1. TaNb2Co3Ge2Si [Amm2]: revPBE (remark: doubtful: it includes the strain energy of another functional's geometry) energy of formation -0.41 eV/atom
2. Ga2ScAlO6 [P1]: BLYP (remark: doubtful: it includes the strain energy of another functional's geometry) energy of formation -2.55 eV/atom
3. Na4TlCl4Br [R-3m]: PET-OMAD-S (machine-learned potential) energy of formation -1.62 eV/atom
4. WMoIrCo5 [Amm2]: PBEsol energy of formation -0.15 eV/atom
5. CuSn4 [Ccce]: PBEsol energy of formation -0.03 eV/atom
6. antiferrodistortive SrTiO3: PBE energy of formation -3.15 eV/atom; vs experimental value: SrTiO3 (cubic, Pm-3m): formation enthalpy -1684 kJ/mol
7. Al5GaPN5 [Cm]: r2SCAN (remark: doubtful: it includes the strain energy of another functional's geometry) energy of formation -1.14 eV/atom
8. 4H-SnS2: PET-OMAD-S+D3(BJ) (machine-learned potential) energy of formation -0.60 eV/atom; vs experimental value: SnS2 (hexagonal, P-3m1): formation enthalpy -153.6 kJ/mol (298.15 K)
9. ZrPtSe3Te [Cm]: rev-vdW-DF2 (remark: doubtful: it includes the strain energy of another functional's geometry) energy of formation -0.71 eV/atom
10. Hf2ZrSSe5 [Cm]: r2SCAN+D3(BJ) energy of formation -1.62 eV/atom
11. K2Hg7 [P-3m1]: MACE-MPA-0 (machine-learned potential) energy of formation -0.22 eV/atom
12. MgZn3O4 [R3m]: PBE+D3(BJ) (remark: doubtful: it includes the strain energy of another functional's geometry) energy of formation -1.71 eV/atom